First-principles data

Within PBEsol+DMFT, ZrNbSn in I4/mmm is found to have a largest lasting moment of a d shell in the paramagnet of 0.094 μB, a largest instantaneous moment of a d shell of 1.729 μB and a mass enhancement of the quasiparticles of 1.064.
LaHfNbO6 in P-31c was studied in GGA-PBEsol (remark: without LO-TO splitting), where its highest zone-center phonon frequency equals 708 cm-1.
Within WC, NaLi2BiI6 in R3 is found to have a volume of 35.1 Å³/atom.
Nb5Ga in P2/m was studied in MACE-MPA-0 (machine-learned potential), where its shear modulus (Hill average) equals 45.17 GPa, its Young's modulus (Hill average) equals 124.9 GPa, its Poisson's ratio (Hill average) equals 0.383, its longitudinal speed of sound in a polycrystal equals 5.322 km/s, its transverse speed of sound in a polycrystal equals 2.320 km/s and its elastic Debye temperature equals 299.8 K.
C11b Cr2Al in I4/mmm (-0.8% biaxial strain in the (110) plane) was studied in r²SCAN, where its lattice constant a equals 2.925 Å, its lattice constant c equals 8.570 Å, its density equals 5.934 g/cm³, its mean distance to the nearest neighbour equals 2.425 Å, its shortest distance from Al to its first shell of neighbours equals 2.593 Å and its longest distance from Al to its first shell of neighbours equals 2.925 Å. Experimentally, unstrained Cr2Al (I4/mmm) has a = 3.004, c = 8.646 Å (298 K) and a density of 5.633 g/cm³ (X-ray).
FeNiP in P-62m (+1.8% shear strain between [11-20] and [0001]) was studied in r2SCAN+rVV10, where its density of states within about 0.2 eV of the Fermi level equals 0.620 states/eV per atom, its spin polarisation near the Fermi level equals -38.22 %, its largest spin moment on one atom equals 2.325 μB, its energy relative to the unstrained cell equals 0.988 meV/atom and its shear stress equals 1.654 GPa.
Within DFT-LDA, Cs2NaRhI4Br2 in C2/m is found to have a formation energy of -1.38 eV/atom.
GaPSiTe in P3m1 was studied in HSE06+D3(BJ), where its calculated smallest direct gap equals 1.129 eV.
Within r²SCAN, Li3PS3 in R3m is found to have a mean electron effective mass of 0.71 m_e.
HgMn3S2Te2 in Cm was studied in PET-OMat-S (machine-learned potential) (remark: doubtful), where its formation energy equals -0.26 eV/atom.
Within rVV10, PF5 (phosphorus pentafluoride) in P63/mmc (at 1 GPa) is found to have a lowest optical phonon at the zone centre (negative if imaginary) of 40.83 cm⁻¹.
Within GGA-PBEsol, GeN in Pnnm is found to have a lowest optical phonon at the zone centre (negative if imaginary) of 66.98 cm⁻¹.